First-principles data

At the mBEEF level, Y4NiRu3Ga (Cm) (remark: doubtful: it includes the strain energy of another functional's geometry) shows an energy of mixing from Y4Ni4Ga and Y4Ru4Ga in the C2/m structure of -0.459 meV/atom.